| formula | symmetry | functional | magnetic moment [μB per atom] |
|---|---|---|---|
| rhombohedral Zr₂NbMn₉ | R3̄m, No. 166 | DFT (r2SCAN) | 0.00 |
| Mn2Pd3Au4 | C2/m | DFT (r2SCAN) | 0.00 |